With PBEsol ΔSCF on r²SCAN+rVV10 geometries, we obtain for a Xe atom (no bond to the surface) of reacted XeF2 (split into Xe (with no bond to the surface), F (on Ga) and F (on As)) on bare In0.5Ga0.5As(110) (coverage 0.69 per nm²) (remark: not checked against measurements; the alloy is an ordered stand-in; other products may be lower) a core-level Xe 3d5/2 binding-energy shift (relative to Xe bonded to 2 F in gaseous XeF2) of -4.40 eV.
Calculations on a Xe atom (bonded to Pt of the surface) of reacted XeF2 (split into Xe (on Pt) and 2 × F (on Pt)) on bare Pt(111) surface (adsorbate coverage of 0.94 per nm²) with r²SCAN ΔSCF on r²SCAN+rVV10 geometries (remark: not checked against measurements; other products may be lower) yield a core-level Xe 3d5/2 binding-energy shift (relative to Xe bonded to 2 F in gaseous XeF2, after adding the adsorbate-free surface's work function) of -5.13 eV, an initial-state part of the Xe 3d5/2 shift (relative to Xe bonded to 2 F in gaseous XeF2, after adding the adsorbate-free surface's work function) of -2.53 eV and a final-state (screening) part of the Xe 3d5/2 shift (relative to Xe bonded to 2 F in gaseous XeF2, after adding the adsorbate-free surface's work function) of -2.60 eV.